Compound & Case & Theory & Remark & Leaving-group distance d(In–O_lg) at the attacked In [Å] & Distance of the molecule's oxygen atom from the attacked indium atom [Å] & Distance between the O of the molecule and the transferred H [Å] & O(leaving)–H(transferred) distance [Å] \\
\hline
a-In2O3 & reaction In-O + H2O → In-OH + H-O of one molecule with one In-O bond, at one 2.23 Å bond picked as typical, with the attacked In bonded to 6 O, and the leaving O to 4 In at angles of 101°, 103° and 114° to the bond, in the product & r2SCAN+rVV10 & a learned potential made the glass; other bonds change too & 4.25 & 2.37 & 2.49 & 0.98 \\